Computed values

We ran HSE06 on r²SCAN geometries on an In atom (bonded to 5 O and 1 H; to 6 O without the defect; 2.00 Å from the defect) at interstitial H (charge -1; as H on metal; nearest metals Ga at 1.7 Å, In at 2.0 Å, Ga at 2.7 Å, In at 3.3 Å and In at 3.3 Å) in a-In-Ga-O (cation ratio In:Ga = 1:1) (remark: such values missed their lab check, which had only other elements; a learned potential made the glass; usually not the lowest form at this charge) and found that its QCC C_Q for In-115 is -355 MHz.
When an In atom (bonded to 6 O; 3.61 Å from the defect) at interstitial H (charge +1; as a hydroxyl; nearest metals Zn at 2.4 Å, In at 2.5 Å, Zn at 2.5 Å, In at 2.6 Å and In at 2.6 Å) in amorphous InGaZnO_x (In/Ga/Zn molar ratio 4/2/3) is calculated with HSE06 on r²SCAN geometries (remark: such values missed their lab check, which had only other elements; a learned potential made the glass), the QCC C_Q for In-115 is 120 MHz.
We ran LAK on r²SCAN geometries on an In atom (with a share of the trapped electrons; neighbours O at 2.16, 2.18, 2.18 and 2.25 Å; nearest metal In at 2.89 Å; 2.48 Å from the defect) at an O vacancy holding one H (charge -1; as H on metal; the missing O was bonded to 1 In and 2 Ga; nearest metals Ga at 1.7 Å, Ga at 1.8 Å, In at 2.5 Å, Ga at 3.4 Å and Zn at 3.4 Å) in InGaZnO₄ quenched into the amorphous state at 270 K ps⁻¹ (remark: such values missed their lab check, which had only other elements; a learned potential made the glass; metals trap two of the electrons, and in HSE06 such forms are almost never as stable as charge +1; includes a lasting rearrangement of the glass) and found that its QCC C_Q for In-115 is -168 MHz and its quadrupolar asymmetry parameter ηQ is 0.67.
We ran r2SCAN on an In atom (bonded to 6 O; 3.43 Å from the defect) at interstitial H (charge -1; as H on metal; nearest metals Ga at 1.8 Å, In at 1.8 Å, Zn at 2.9 Å, In at 3.0 Å and In at 3.3 Å) in amorphous InGaZnO_x (In/Ga/Zn molar ratio 3/1/2) (remark: such values missed their lab check, which had only other elements; a learned potential made the glass; usually not the lowest form at this charge) and found that its QCC C_Q for In-115 is -126 MHz and its quadrupolar asymmetry parameter ηQ is 0.81.
We ran LAK on r²SCAN geometries on an In atom (bonded to 6 O; to 5 O without the defect; 3.55 Å from the defect) at an O vacancy holding one H (charge +1; as H on metal; the missing O was bonded to 4 In; nearest metals In at 2.1 Å, In at 2.1 Å, In at 2.4 Å, In at 2.5 Å and In at 3.6 Å) in a-In-Zn-O (cation ratio In:Zn = 1:1) (remark: such values missed their lab check, which had only other elements; a learned potential made the glass) and found that its QCC C_Q for In-115 is 168 MHz.
When an In atom (with a share of the trapped electrons; neighbours O at 2.11, 2.11, 2.26 and 2.42 Å; nearest metal Ga at 2.74 Å; 1.66 Å from the defect) at an O vacancy holding one H (charge -1; as H on metal; the missing O was bonded to 3 In and 1 Ga; nearest metals Ga at 1.3 Å, In at 1.7 Å, In at 2.6 Å, In at 2.6 Å and In at 3.7 Å) in a-In-Ga-O (cation ratio In:Ga = 3:1) is calculated with r2SCAN (remark: such values missed their lab check, which had only other elements; a learned potential made the glass; metals trap two of the electrons, and in HSE06 such forms are almost never as stable as charge +1), the QCC C_Q for In-115 is -279 MHz and the quadrupolar asymmetry parameter ηQ is 0.65.
When an In atom (bonded to 5 O at 2.09 to 2.32 Å) in glassy In₂O₃ (defect-free, melt-quenched sample 2) is calculated with LAK on r²SCAN geometries (remark: such values missed their lab check, which had only other elements; a learned potential made the glass), the QCC C_Q for In-115 is 237 MHz.
We ran r2SCAN on an In atom (with a share of the trapped electrons; neighbours O at 2.14, 2.28 and 2.31 Å; nearest metal In at 3.00 Å; 2.92 Å from the defect) at an O vacancy holding one H (charge -1; as H on metal; the missing O was bonded to 4 In; nearest metals In at 1.9 Å, In at 2.4 Å, In at 2.7 Å, In at 2.9 Å and In at 3.5 Å) in amorphous InGaZnO_x (In/Ga/Zn molar ratio 2/1/1) (remark: such values missed their lab check, which had only other elements; a learned potential made the glass; it may ionize in a larger cell; metals trap two of the electrons, and in HSE06 such forms are almost never as stable as charge +1) and found that its QCC C_Q for In-115 is -287 MHz and its quadrupolar asymmetry parameter ηQ is 0.83.
We ran r2SCAN on an In atom (bonded to 5 O; to 6 O without the defect; 3.58 Å from the defect) at interstitial H (charge -1; as H on metal; nearest metals Zn at 1.6 Å, In at 2.3 Å, In at 2.6 Å, Ga at 3.4 Å and In at 3.6 Å) in amorphous InGaZnO_x (In/Ga/Zn molar ratio 2/2/1) (remark: such values missed their lab check, which had only other elements; a learned potential made the glass; usually not the lowest form at this charge) and found that its QCC C_Q for In-115 is 321 MHz and its quadrupolar asymmetry parameter ηQ is 0.55.
When an In atom (bonded to 5 O; 2.89 Å from the defect) at an O vacancy holding two H (charge 0; as two H on metals; the missing O was bonded to 1 Ga and 3 Zn; nearest metals Zn at 2.0 Å, Zn at 2.1 Å, Ga at 2.6 Å, Zn at 2.8 Å and Zn at 3.3 Å) in amorphous InGaZnO_x (In/Ga/Zn molar ratio 1/3/6) is calculated with LAK on r²SCAN geometries (remark: such values missed their lab check, which had only other elements; a learned potential made the glass), the QCC C_Q for In-115 is -234 MHz.
When an In atom (bonded to 6 O; 3.74 Å from the defect) at interstitial H (charge -1; as H on metal; nearest metals In at 1.9 Å, In at 2.1 Å, In at 3.6 Å, In at 3.7 Å and In at 3.8 Å) in a-In-Zn-O (cation ratio In:Zn = 2:1) is calculated with HSE06 on r²SCAN geometries (remark: such values missed their lab check, which had only other elements; a learned potential made the glass; usually not the lowest form at this charge; the sign means little, as η is near 1), the QCC C_Q for In-115 is 228 MHz.
We ran HSE06 on r²SCAN geometries on an In atom (bonded to 6 O at 2.11 to 2.37 Å) in amorphous InGaZnO_x (In/Ga/Zn molar ratio 1/3/2) (defect-free, melt-quenched sample 4) (remark: such values missed their lab check, which had only other elements; a learned potential made the glass) and found that its QCC C_Q for In-115 is -254 MHz.
We ran r2SCAN on an In atom (bonded to 6 O; 3.01 Å from the defect) at interstitial H (charge -1; as a hydroxyl; nearest metals Ga at 2.3 Å, Zn at 2.5 Å, Ga at 2.6 Å, In at 2.8 Å and In at 2.8 Å) in amorphous InGaZnO_x (In/Ga/Zn molar ratio 3/2/1) (remark: such values missed their lab check, which had only other elements; a learned potential made the glass; metals trap two of the electrons, and in HSE06 such forms are almost never as stable as charge +1; includes a lasting rearrangement of the glass; the sign means little, as η is near 1) and found that its QCC C_Q for In-115 is -323 MHz and its quadrupolar asymmetry parameter ηQ is 0.92.
We ran r2SCAN on an In atom (bonded to 4 O and 1 H; to 5 O without the defect; 1.99 Å from the defect) at an O vacancy holding one H (charge +1; as H on metal; the missing O was bonded to 3 In; nearest metals In at 2.1 Å, In at 2.1 Å, In at 2.1 Å, Ga at 3.5 Å and In at 3.8 Å) in amorphous InGaZnO_x (In/Ga/Zn molar ratio 3/1/1) (remark: such values missed their lab check, which had only other elements; a learned potential made the glass) and found that its QCC C_Q for In-115 is -119 MHz and its quadrupolar asymmetry parameter ηQ is 0.74.
When an In atom (bonded to 5 O; to 6 O without the defect; 3.34 Å from the defect) at interstitial H (charge -1; as a hydroxyl; nearest metals Zn at 2.4 Å, Zn at 2.5 Å, Zn at 2.5 Å, Zn at 2.5 Å and Zn at 2.6 Å) in a-In-Zn-O (cation ratio In:Zn = 1:5) is calculated with r2SCAN (remark: such values missed their lab check, which had only other elements; a learned potential made the glass; it may ionize in a larger cell; metals trap two of the electrons, and in HSE06 such forms are almost never as stable as charge +1), the QCC C_Q for In-115 is 118 MHz and the quadrupolar asymmetry parameter ηQ is 0.33.
When an In atom (bonded to 6 O; 3.88 Å from the defect) at an O vacancy holding one H (charge +1; as H on metal; the missing O was bonded to 4 In and 1 Zn; nearest metals Zn at 1.9 Å, In at 2.4 Å, In at 2.6 Å, In at 2.8 Å and In at 2.8 Å) in amorphous In-Zn oxide (In:Zn = 5:1) is calculated with HSE06 on r²SCAN geometries (remark: such values missed their lab check, which had only other elements; a learned potential made the glass), the QCC C_Q for In-115 is 180 MHz.
We ran r2SCAN on an In atom (bonded to 5 O; 3.89 Å from the defect) at an O vacancy holding one H (charge -1; as H on metal; the missing O was bonded to 3 In and 1 Zn; nearest metals In at 1.7 Å, In at 2.0 Å, In at 2.3 Å, In at 3.5 Å and In at 3.9 Å) in amorphous InGaZnO_x (In/Ga/Zn molar ratio 10/1/1) (remark: such values missed their lab check, which had only other elements; a learned potential made the glass; it may ionize in a larger cell; metals trap two of the electrons, and in HSE06 such forms are almost never as stable as charge +1; the sign means little, as η is near 1) and found that its QCC C_Q for In-115 is 121 MHz and its quadrupolar asymmetry parameter ηQ is 0.94.
We ran r2SCAN on an In atom (bonded to 6 O and 1 H; to 6 O without the defect; 2.16 Å from the defect) at interstitial H (charge -1; as H on metal; nearest metals In at 1.9 Å, In at 2.2 Å, In at 2.5 Å, In at 2.6 Å and Zn at 3.2 Å) in amorphous InGaZnO_x (In/Ga/Zn molar ratio 4/1/1) (remark: such values missed their lab check, which had only other elements; a learned potential made the glass; usually not the lowest form at this charge; includes a lasting rearrangement of the glass) and found that its QCC C_Q for In-115 is -160 MHz and its quadrupolar asymmetry parameter ηQ is 0.88.
We ran HSE06 on r²SCAN geometries on an In atom (bonded to 6 O; 3.98 Å from the defect) at an O vacancy holding one H (charge +1; as H on metal; the missing O was bonded to 1 In and 2 Ga; nearest metals Ga at 2.1 Å, Ga at 2.5 Å, In at 3.1 Å, Ga at 3.2 Å and Ga at 3.6 Å) in a-In-Ga-O (cation ratio In:Ga = 2:1) (remark: such values missed their lab check, which had only other elements; a learned potential made the glass) and found that its QCC C_Q for In-115 is 130 MHz.
When an In atom (bonded to 5 O; 2.76 Å from the defect) at interstitial H (charge -1; as a hydroxyl; nearest metals Ga at 2.5 Å, Ga at 2.7 Å, In at 2.8 Å, In at 3.0 Å and Ga at 3.2 Å) in amorphous In-Ga-Zn oxide (In:Ga:Zn = 2:3:1) is calculated with r2SCAN (remark: such values missed their lab check, which had only other elements; a learned potential made the glass; it may ionize in a larger cell; metals trap two of the electrons, and in HSE06 such forms are almost never as stable as charge +1; the sign means little, as η is near 1), the QCC C_Q for In-115 is -96 MHz and the quadrupolar asymmetry parameter ηQ is 0.92.